DFT results

Task: estimate the ωB97M-V/SMD//B3LYP-D4 result for HCl-induced B–O bond rupture in aqueous solution for the borosilicate glass model B(OH)2-OSi(OH)3 (with 3 additional explicit waters, etchant as a preformed complex at 1 M, direct adduct-free alternative to the lowest pathway located) (remark: this method missed its lab check).
Answer: overall free-energy barrier ΔG‡ (25 °C, largest climb from the reactants or any earlier minimum) 93.7 kJ mol⁻¹

Q: What does r2SCAN+rVV10 give for the reaction Zr* + 4 F* + PMe3(g) → Zr vacancy + ZrF4(PMe3)(g) at a top Zr atom (originally bonded to already come out onto the surface, 6.4 Å from its site, and has 6 F) on F-covered monoclinic ZrO2(-111), 18.0 F atoms/nm² (1.33 nm² cell of a rebuilt version of the surface) (remark: not checked against measurements; the surface has many rebuilt forms, and lower ones may exist; the surface is metastable, as it has a lower form)?
A: The ΔE_rxn per atom removed (overall reaction) is 1.61 eV.

Q: What does PBEsol ΔSCF on r2SCAN+rVV10 geometries give for a surface Mg atom (bonded to 3 F and 2 O, and to O of the adsorbate; 0.6 Å below the adsorbate-free surface's top heavy atom; one of 3 alike) beside adsorbed atomic O on fluorinated MgO(111), with 13.1 bridging F per nm² (1.09 nm⁻² coverage) (remark: its lab check passed, but had no case like this; its calibration, in a metal, may not carry over; a bond of the surface opens)?
A: The Mg 2p3/2 core-level binding energy (CLBE, from the surface's pre-adsorption vacuum level, aligned to one measured peak) is 56.67 eV.

Q: What does a collision-limit estimate on ωB97M(2)//PBE0-D3(BJ) give for the gas-phase reaction TiF3Cl → TiF2Cl + F (remark: not checked against measurements)?
A: The log10 of an upper bound on the high-pressure rate constant in s⁻¹ at 200 °C is -42.0, the log10 of an upper bound on the high-pressure rate constant in s⁻¹ at 300 °C is -31.6 and the log10 of an upper bound on the high-pressure rate constant in s⁻¹ at 400 °C is -24.3.

Task: estimate the r2SCAN result for carbon replacing silicon next to tin replacing silicon in alpha-quartz SiO2 (P3221) (charge 0, C1 symmetry, local vibrational mode: the 2nd highest of 5, in a phonon gap) (remark: its lab check passed, but had no case like this; the structure may be metastable in r2SCAN).
Answer: Δω_harm (¹²C→¹³C at defect C) -17.2 cm-1 and change in harmonic vibrational frequency on ¹⁸O labelling of a neighbouring ¹⁶O atom -29.9 cm-1

Task: estimate the HSE06 on r2SCAN geometries result for an O atom (bonded to 3 In and 1 Ga; 2.75 Å from the defect) at an O vacancy (charge +2; the missing O was bonded to 2 In and 1 Ga; nearest metals In at 2.3 Å, In at 2.5 Å, Ga at 3.0 Å, In at 3.2 Å and Ga at 3.4 Å) in InGaZnO4 in the amorphous state (remark: such values missed their lab check; a learned potential made the glass).
Answer: ¹⁷O quadrupolar coupling constant C_Q -2.41 MHz

Q: What does r2SCAN molecular dynamics give for one impact of a neutral 50 eV Ar atom on slab of Si0.5Ge0.5(100)-(2×1) with one Cl at each end of every surface dimer (incident along the normal, aimed at a point 0.1 Å from the middle of the widest gap between the top atoms, on a line that passes 1.85 Å from Ge 1.2 Å below the top and 0.23 Å from Ge 2.5 Å below the top, slab at 0 K) (remark: the slab is thin for this impact; one trajectory, not a mean)?
A: The total kinetic energy of the atoms remaining at the end of the 262 fs trajectory is 5.01 eV, the potential energy change at the end of the simulation (262 fs) is 12.08 eV and the energy extracted by the damping forces emulating the rest of the solid over the whole 262 fs run is 29.67 eV.

Q: What does rev-vdW-DF2 give for MeOH adsorbed on bare Al(111) (coverage 0.91 per nm², intact) (remark: the same calculation in r2SCAN+rVV10 missed its lab check)?
A: The adsorption energy, negative when adsorption is favourable is -0.52 eV.

Q: What does RPBE give for Si at the coincidence interface of Rh(111) with N-terminated WC-type TaN(0001) (one solute atom per 1.00 nm², matched at 16:13 surface cells, rotated by 13.9°, TaN strained by 1.5% and 1.5%) (remark: the same calculation in r2SCAN missed its lab check; an idealized interface, with no sites tried inside the TaN; the fracture surfaces are metastable)?
A: The solute-induced change in the work of separation per solute atom in the Rice-Wang model, solute on the TaN side after fracture (negative = embrittling) is 0.41 eV.

Q: What does rev-vdW-DF2 give for the TiSi(101) surface (Pnma) (outer planes as cut: Ti/Ti/TiSi/Si at depths of 0.0/0.4/1.4/1.8 Å, axes: 6.5 × 3.6 × 5.0 Å) (remark: not checked against measurements)?
A: The surface energy σ (at mid-range chemical potentials) is 3.07 J/m2, the surface energy σ (Si-poor limit) is 2.95 J/m2 and the surface energy σ (Si-rich limit) is 3.19 J/m2.

Q: What does CCSD(T)//ωB97X-D3(BJ) give for the gas-phase dissociative electron attachment e⁻ + MoCpF → MoF + Cp⁻ (remark: not checked against measurements; some of this molecule's thresholds have a large triples correction)?
A: The thermochemical reaction threshold ΔE(0 K) is 2.36 eV.

Task: estimate the r2SCAN-D4//ωB97X-D3(BJ) result for the gas-phase dissociation WOCl → WCl + O (remark: not checked against measurements).
Answer: dissociation energy at 0 K 7.66 eV

Q: What does DD-r2SCAN give for a vacancy of O next to a vacancy of Y in cubic Y2O3 (Ia-3) (in its lowest form at each charge) (remark: the supercell may bias an open shell's anisotropy; not checked against measurements)?
A: The lowest (most negative or least positive) strain derivative of the formation energy among defect orientations, (001) biaxial tension, charge state -2, Fermi level at the valence band maximum is -112 meV/%, the maximum dE_f/dε over defect orientations for biaxial tensile strain in the (001) plane, q = -2, EF at the VBM is -76 meV/%, the minimum ∂E_form/∂ε over orientations, uniaxial tension along [110] with lateral relaxation, charge state -2, Fermi level at Ev is -87 meV/% and the max. dE_f/dε over orientations (uniaxial stress ∥ [110], tensile ε > 0, q = -2, EF = E_VBM) is 9 meV/%.

Task: estimate the PBEsol result for the band of the symmetric N-H stretch of NH2 bonded to Hf and Si (one mode per cell) at the reacting site after the step N-H* + Hf(NMe2)4 → N-Hf(NMe2)3* + HNMe2 on β-Si3N4(0001) surface terminated with 6.0 NH2 and 6.0 NH per nm² (supercell cross-section 1.5 nm²) (remark: such values missed their lab check in r2SCAN+rVV10; the product may have lower forms).
Answer: vibrational frequency in the harmonic approximation 3353 cm-1

Task: estimate the ωB97M-V/SMD//B3LYP-D4 with no outer waters result for the aqueous species TeO2F(OH)3²⁻ (octahedrally coordinated, singlet spin state).
Answer: Te-F bond order (Wiberg) 0.35, min. Wiberg BO for Te–O(oxo) 0.87, highest Te–oxo Wiberg bond order 0.89, Te–OH Wiberg bond index (min) 0.51 and largest Te–O(hydroxo) Wiberg bond index 0.52

Task: estimate the PBEsol result for a 4-atom Ir cluster on bare TiC(100) (lowest form found, unreacted with the surface) (remark: the same calculation in r2SCAN+rVV10 missed its lab check).
Answer: average adatom–adatom binding energy per atom of the cluster, isolated-adatom reference (positive = attractive) 0.94 eV, ΔE for detaching one adatom to infinite separation on the surface 1.24 eV, excess energy per atom relative to the bulk metal 1.49 eV, per-atom atomisation energy of the adsorbed cluster into gas-phase atoms, leaving the clean slab 6.88 eV and splitting energy into 2-atom + 2-atom adsorbed clusters 1.65 eV

Task: estimate the PBE0-D3(BJ)//ωB97X-D3(BJ) result for the reaction GeO(OH)2(g) + e⁻ → GeO(OH)⁻(g) + OH(g) (remark: not checked against measurements).
Answer: thermochemical reaction threshold ΔE(0 K) 0.91 eV

Task: estimate the r2SCAN result for hydrogen in an interstitial position next to hydrogen in an interstitial position in cubic BAs (F-43m) (charge 0, C3v symmetry, local vibrational mode: the 2nd highest of 6, mainly a stretch of As-H) (remark: the cell may be too small).
Answer: anharmonic fundamental wavenumber without mode coupling 2080 cm-1, first overtone ν02 (anharmonic) 4134 cm-1, anharmonic fundamental frequency with H replaced by D 1490 cm-1, anharmonicity-corrected H/D isotopic wavenumber ratio 1.396 and relative frequency shift due to anharmonicity Δν_anh/ν_harm -3.2 %

Q: What does r2SCAN give for an In atom (bonded to 6 O; 3.91 Å from the defect) at an O vacancy holding two H (charge +2; as one H on metal and a hydroxyl; the missing O was bonded to 3 In and 1 Ga; nearest metals Ga at 1.8 Å, In at 2.3 Å, In at 2.5 Å, In at 2.5 Å and Ga at 3.6 Å) in In-Ga-Zn oxide (amorphous, 2:1:2 metal atomic ratio) (remark: not checked against measurements; a learned potential made the glass; without the cell's charged background, about 0.2 eV higher per unit of positive charge; with the core hole its sign may differ)?
A: The initial-state In 1s core-level binding energy shift relative to the In average in the defect-free film is -0.48 eV and the In 1s BE shift (initial state only, same atom, defective minus pristine) is 0.07 eV.

Task: estimate the PBEsol ΔSCF on r2SCAN+rVV10 geometries result for a surface O atom (bonded to O and 3 Hf; 2.2 Å below the adsorbate-free surface's top heavy atom; one of 2 alike) beside reacted ClF3 (split into ClF2 (on Hf) and F (on Hf)) on hydroxylated monoclinic HfO2 (-111) facet with 2.3 terminal OH and 2.3 μ-OH groups per nm² (0.76 nm⁻² coverage) (remark: its lab check passed, but had no case like this; other products may be lower; less sure, as electrons probably drifted into a level that the hole pulls down).
Answer: O 1s core-level binding energy (CLBE, from the surface's pre-adsorption vacuum level, aligned to one measured peak) 537.55 eV and O 1s binding energy shift relative to the substrate peak 2.20 eV

Q: What does ωB97M-V//r2SCAN+rVV10 give for the reaction ZnCl2(NH3)* + 2 H* (on O) → Zn vacancy holding 2 H + ZnCl2(NH3)(g) at a top Zn atom (originally bonded to 3 O) on bare wurtzite ZnO(10-10) (1.34 nm² cell) (remark: not checked against measurements; a state may be metastable)?
A: The E_des of the etch product is 3.25 eV.

Task: estimate the rev-vdW-DF2 result for an ordered monolayer of the alkyne C6H10 (Ge-H* + R-C≡CH → Ge-CH=CHR*, R = butyl) on (2×1)-reconstructed Ge(100) surface with each dimer atom capped by a single H (3.13 molecules/nm², 1 per cell) (remark: this kind of calculation missed its lab check; such changes were mostly too negative).
Answer: coating-induced work function change Δφ from the vacuum level shift under flat-band conditions -0.80 eV

Task: estimate the r2SCAN-D4//ωB97X-D3(BJ) result for the gas-phase reaction Si(CH3)3(NHSi(CH3)3) + SiF(OSiH3)3 → SiF(CH3)3 + Si(CH3)3(NHSi(OSiH3)3) (second reactant: a molecular model of a fluoride; surface modeled: silica) (remark: not checked against measurements; part of the path wasn't followed, so the barrier may be higher).
Answer: enthalpy of the singlet transition state relative to the separated reactants at 298 K 92.0 kJ mol⁻¹

Task: estimate the r2SCAN on r2SCAN+rVV10 geometries result for an O atom (bonded to C, and to Cu of the surface) of intact adsorbed tBuCOOH on clean Cu(111) (1.14 nm⁻² coverage).
Answer: Bader charge on O in the ground state -1.22 e, final-state Bader charge of O, including the core-hole charge -0.75 e and adsorbate Bader electron gain in the core-hole state (overstates charge transfer) 0.57